DFT results

bare β-Si3N4(0001), surface N atom (bonded to 2 Si, and to Ga of the adsorbate; 0.4 Å below the adsorbate-free surface's top heavy atom; one of 3 alike) beside reacted GaMe3 (split into Ga (on N) and 3 × CH3 (on Si)), coverage 0.67 per nm² by r2SCAN+rVV10 (remark: the surface is metastable, as it has a lower form; other products may be lower) -> shortest bond length N-Si 1.73 Å, longest bond length N-Si 1.74 Å, bond length N-Ga (to the adsorbate) 1.93 Å